First-principles data

Formula & Space group & System & Method & Remark & Result & measured \\
\hline
Ca₃N₃Re & P6₃/m, No. 176 & - & r²SCAN & the magnetic order is undecided & net magnetization 0.29 μB per atom & - \\
NaAg2Mg2Ga3S8 & Pc & - & HSE06 & - & formation enthalpy -0.98 eV/atom & - \\
Ti2WO7 & P21/m & - & r2SCAN+rVV10 & - & shear modulus 59 GPa; Young's modulus (Y) 151 GPa & - \\
CdCu₂Mg₃Rh₂Sb₄ & P-4m2, No. 115 & (203) surface plane & r2SCAN+rVV10 & - & γ_surf 1.15 J/m² & - \\
Sc2Pt5Al & Pbam & - & r²SCAN & - & net magnetization 0.00 μB per atom & - \\
Nb5V7O30 & P2 & - & r²SCAN & - & clamped-ion permittivity ε∞ computed with the r2SCAN functional 5.25 & - \\
Ca₁₀F₂O₂₄P₅V & Pm, No. 6 & - & HSE06 & - & computed band gap 5.63 eV & - \\
FeNi3 & P63/mmc & - & r²SCAN & - & maximum magnetic moment on an individual atom 3.17 μ_B; magnetization 1.41 T; abs((N_↑ − N_↓)/(N_↑ + N_↓)) at EF 60 %; E(lowest non-FM order) − E(FM) 87 meV per magnetic atom & FeNi3 (phase not stated): ordered moment 2.91 μB (for Fe); FeNi3 (Cu3Au type, Pm-3m): saturation magnetisation 1.257 T (ordered, approximate) \\